First-principles data

crystal, symmetry, system, functional, excess of the least direct gap over the band gap in PBEsol-1/2 on Cl 3p and Tl 6s [eV]
Cl₅Tl₃Zn, No. 140, shells: Cl 3p Tl 6s, PBEsol-1/2 on Cl 3p and Tl 6s, 0.00